First-principles data

HSE06 on r2SCAN geometries gives an In atom (bonded to 5 O; 2.49 Å from the defect) at an O vacancy holding two H (charge 0; as two H on metals; the missing O was bonded to 1 Ga and 3 Zn; nearest metals Zn at 1.7 Å, Zn at 1.9 Å, Zn at 2.5 Å, Ga at 3.1 Å and In at 3.4 Å) in a-InGaZnO4 (remark: such values missed their lab check, which had only other elements; a learned potential made the glass) a C_Q (e²qQ/h) of ¹¹⁵In of 262 MHz.